Computed values

r²SCAN+D3(BJ)-ATM+SOC predicts that neutral Ti_Si (site 1 of 2) in Ti₂Nb₈Ge₃Si₃ [P1] (32 atoms per supercell, pure elements as reference) (remark: doubtful: it includes the strain energy of another functional's geometry) has a formation energy of 2.54 eV.

r²SCAN+rVV10 predicts that a neutral Sc-on-Ag antisite (site 2 of 3) in Sc6IrAg5 [C2/m] (36-atom cell, from the pure elements) (remark: doubtful: it includes the strain energy of another functional's geometry) has a formation energy of 1.19 eV.

SOGGA predicts that PdCu4Zn5 [P4/mmm] has a density of states within about 0.2 eV of the Fermi level of 0.295 states/eV per atom.

hybrid DFT (HSE06) predicts that Sr₃Ta₂TiO₉ [P3̄m1] has a bulk modulus of 191 GPa.

PET-OMat-S (machine-learned potential) predicts that RuCu₂Al₃ [P4/mmm] has a volume of 13.4 Å³ per atom.

optB88-vdW gives CaCuAl(100) [I4/mmm] (film 4.3 angstroms in thickness) (remark: doubtful: it includes the strain energy of another functional's geometry) a surface energy of 1.00 J/m².

PBEsol+DMFT gives Nb₂WSi₂ [P4/mbm] a largest lasting moment of a d shell in the paramagnet of 0.076 μB, a largest instantaneous moment of a d shell of 1.706 μB and a mass enhancement of the quasiparticles of 1.054.

GAM predicts that WRhPt14 [P4/mmm] has a density of states within about 0.4 eV of the Fermi level of 1.278 states/eV per atom.